DFT results

compound, symmetry, case, method, remark, result
LiBiPd2O4, P4/nmm, -, r2SCAN meta-GGA, -, upper limit of the phonon spectrum 610 cm^-1; frequency of the highest longitudinal optical (LO) mode at the Γ point 600 cm^-1; mean phonon frequency 347 cm^-1; Debye characteristic temperature from the first moment of the phonon spectrum 665 K; max. phononic bandgap width 33 cm^-1; vibrational zero-point energy 64.5 meV per atom
CaMnRuO6, P312, at 600 K, r2SCAN+U, "metallic, and in good metals electrons carry most of the heat; the lattice part leaves out scattering by electrons, so may be too high", "intragranular κ_lat along the a axis (grain size 100 nm) 2.8 W m-1 K-1; b-axis κ_ph within one 100 nm crystallite 2.8 W m-1 K-1; single-grain lattice thermal conductivity κ_l (c axis, 100 nm grain) 1.4 W m-1 K-1"